Computed values

crystal	space group	system	functional	remark	result
the gas-phase reaction NH3 + Si(O)(OSiH3)2 → Si(OH)(NH2)(OSiH3)2	-	second reactant: a molecular model of a silanone, which is an Si=O; surface modeled: silica	ωB97X-D3(BJ)	-	reacting H-N bond length in reactant 1 1.01 Å; Mayer bond order of the first reactant's reacting hydrogen–nitrogen bond 1.00
amorphous SiO2 slab bearing 4.1 OH per square nanometer of surface	-	band of the Si-H stretch of SiH bonded to two Cl and O (one mode per cell) at the reacting site before the step O-SiHCl2* + H2O → O-SiHCl(OH)* + HCl (earlier: SiHCl3 binds at O-H and loses Cl as HCl), cell covering 1.5 square nanometres	rev-vdW-DF2	one small patch, and a learned potential made the glass	⟨d⟩ of the stretching bonds 1.473 Å
clean (0001) face of Al2O3 in the alpha phase	-	N atom (bonded to 2 N, and to Al of the surface) of intact adsorbed benzotriazole, 0.73 nm⁻² coverage	r2SCAN ΔSCF on r2SCAN+rVV10 geometries	not checked against measurements	core-level N 1s binding-energy shift (relative to N bonded to 2 N in gaseous benzotriazole) 0.16 eV; initial-state part of the N 1s shift (relative to N bonded to 2 N in gaseous benzotriazole) 1.18 eV; final-state (screening) part of the N 1s shift (relative to N bonded to 2 N in gaseous benzotriazole) -1.02 eV
Si(100)-(2×1):H with H–Si–Si–H dimers	-	surface Si atom (bonded to 3 Si, and to Hf of the adsorbate; 0.2 Å above the adsorbate-free surface's top heavy atom) beside the adsorbed product of the step Si-H* + HfCp(NMe2)3 → Si-Hf(C5H5)(NMe2)2* + HNMe2, 0.85 nm⁻² coverage	HSE06 ΔSCF on r2SCAN+rVV10 geometries	its lab check passed, but had no case like this; the product may have lower forms	Si 2p3/2 binding energy (referenced to the vacuum level of the adsorbate-free surface, calibrated to one measured line) 103.63 eV; Si 2p3/2 relative binding energy (substrate line set to zero) -0.29 eV
aqueous cleavage of the Si-H bond of Si(BH3⁻)(SiH3)(OH)-H (a cluster model of silicon with boron) by water	-	microsolvated by 3 additional waters, in pure water, direct adduct-free channel	ωB97M-V/SMD//B3LYP-D4	this method missed its lab check	effective activation Gibbs energy at 25 °C (maximum rise above the lowest preceding minimum, reactants included) 147.9 kJ/mol; log₁₀(k_TST/s⁻¹) per bond (pure H₂O, 25 °C) -13.1
polar orthorhombic (Pca21) Hf0.5Zr0.5O2 with Sc on 12.5% of the cation sites and Ta on 12.5% of the cation sites	-	stress-free, one quasi-random Hf12Zr12Sc4Ta4O64 cell	r2SCAN+rVV10	not checked against measurements	one third of the trace of the optical dielectric tensor 4.98
2H polytype of MoSe2 (P63/mmc) with chlorine replacing 6.25% of the selenium (2.0×10²¹ dopant atoms per cm³)	-	ordered uncharged dopants in a bulk layered crystal, r2SCAN+rVV10-optimized lattice of the undoped material, spin-orbit effects ignored	HSE06 on r2SCAN+rVV10 geometries	not checked against measurements; its carriers are neither clearly free nor bound	mag. moment/dopant 0.99 μ_B; magnetic moment of the chlorine atom 0.04 μ_B; magnetic moment on the atoms neighboring Cl 1.31 μ_B
the gas-phase ion-pair formation e⁻ + AlH2(iBu) → AlH2⁻ + iBu⁺ (rearranged) + e⁻	-	-	CCSD(T)//ωB97X-D3(BJ)	not checked against measurements	thermodynamic energy threshold E_thr at 0 K 8.80 eV
isolated slab with 8 metal-atom layers built from bulk ferroelectric Pca21 ZrO2 in the (101) orientation	-	c is the polar axis, NH on O sites at 3 per 37 Å² on each surface, faces assigned from the as-cleaved polarization	r2SCAN+rVV10	not checked against measurements; the film left that phase as it relaxed, and what it became depends on the search	average bond distance in metal layer 1 counting from the positively polarised surface 2.146 Å; average bond distance in metal layer 2 counting from the positively polarised surface 2.138 Å; average bond distance in metal layer 3 counting from the positively polarised surface 2.158 Å; average bond distance in metal layer 4 counting from the positively polarised surface 2.135 Å; average bond distance in metal layer 5 counting from the positively polarised surface 2.135 Å; average bond distance in metal layer 6 counting from the positively polarised surface 2.158 Å
the reaction Ru(C2H5)Cp(CO)* → Ru(C2H5)(CO)* + (Cp)* on Ru(0001)	-	-	optB88-vdW//rev-vdW-DF2	the same calculation in rev-vdW-DF2 missed its lab check; DFT didn't follow the whole path	activation energy from the adsorbed reactant 0.51 eV
gaseous SiF3(SMe)	-	name: trifluoro(methanethiolato)silane	r2SCAN-D4//ωB97X-D3(BJ)	not checked against measurements	IE_v 10.06 eV; adiabatic ionization energy 9.61 eV; EA_ad (anion is a loosely bound fragment complex) 0.86 eV; vertical detachment energy of the anion (weakly bound fragments) 4.12 eV
TaRuTe4	Pmn21	r2SCAN structure, axes a < b < c	r2SCAN + SOC	without dispersion, so weakly bound layers or chains may lie too far apart	ρ₀λ product along a (constant mean free path approximation) 22.6 ×10⁻¹⁶ Ω m²; ρλ along the b axis at constant λ 140 ×10⁻¹⁶ Ω m²; product of bulk resistivity and electron mean free path for current along c, with constant mean free path 249 ×10⁻¹⁶ Ω m²; constant-mean-free-path ρλ (harmonic mean over the three principal axes) 54.2 ×10⁻¹⁶ Ω m²